Calculated properties

Nb2Ni2GeSi (Pmc2_1), (010) face, d_slab = 14.2 Å; r2SCAN+rVV10; average DOS within approximately ±0.2 eV of the Fermi level: 0.742 states/eV per atom
Nb2MoGa2 (P4/mbm), (101) face, d_slab = 7.8 Å; HISS; average DOS within approximately ±0.2 eV of the Fermi level: 0.382 states/eV per atom
Au6Cu3Ga2 (P-1), (100) face, d_slab = 4.6 Å; r2SCAN (remark: doubtful); average DOS within approximately ±0.2 eV of the Fermi level: 0.328 states/eV per atom
TiMoSi4 (C2/m), (110) face, d_slab = 10.1 Å; rev-vdW-DF2; average DOS within approximately ±0.2 eV of the Fermi level: 0.482 states/eV per atom
Sc4FeBi (C2/c), (001) face, d_slab = 7.7 Å; r2SCAN+SOC; average DOS within approximately ±0.2 eV of the Fermi level: 0.958 states/eV per atom
EuNiSi2 (Cmcm), (001) face, d_slab = 4.0 Å; r2SCAN (remark: not the ground state); average DOS within approximately ±0.2 eV of the Fermi level: 0.984 states/eV per atom; spin polarization near the Fermi level: 42.76 %; largest local magnetic moment (spin contribution): 6.894 Bohr magnetons
Co3AuSn2 (P-3m1), (10-10) face, d_slab = 3.7 Å; LDA (remark: doubtful); average DOS within approximately ±0.2 eV of the Fermi level: 1.797 states/eV per atom
HfZrAg2, (110)-oriented slab, ~7 Å thick, outermost Zr replaced by Ti; HISS; average DOS within approximately ±0.2 eV of the Fermi level: 0.437 states/eV per atom; spin polarization near the Fermi level: 9.76 %; largest local magnetic moment (spin contribution): 1.578 Bohr magnetons
CaAu2In2 (I4/mmm), (100) face, d_slab = 8.6 Å; HISS; average DOS within approximately ±0.2 eV of the Fermi level: 0.483 states/eV per atom
PtTe (P4_2/mmc), (101) face, d_slab = 13.6 Å; mBEEF (remark: doubtful); average DOS within approximately ±0.2 eV of the Fermi level: 0.086 states/eV per atom
CrRu5Al4 (P4/mmm); HSE06; average DOS within approximately ±0.2 eV of the Fermi level: 0.540 states/eV per atom; spin polarization near the Fermi level: 20.57 %; largest local magnetic moment (spin contribution): 2.746 Bohr magnetons
Mo5Al3 (I4/mcm), (001) face, d_slab = 4.4 Å; HSE06; average DOS within approximately ±0.2 eV of the Fermi level: 0.534 states/eV per atom
Ag2Cu5 (I4/mmm), (001) face, d_slab = 11.9 Å; vdW-DF2; average DOS within approximately ±0.2 eV of the Fermi level: 0.295 states/eV per atom
TiMo2, (110)-oriented slab, ~11 Å thick, outermost Ti replaced by Ta; HSE12s+SOC (remark: doubtful); average DOS within approximately ±0.2 eV of the Fermi level: 0.594 states/eV per atom
IrNi (I4_1/amd), (001) face, d_slab = 11.2 Å; PBEsol; average DOS within approximately ±0.2 eV of the Fermi level: 1.474 states/eV per atom
Nb5W4 (I4/mmm), (110) face, d_slab = 13.7 Å; vdW-DF3-opt1; average DOS within approximately ±0.2 eV of the Fermi level: 0.863 states/eV per atom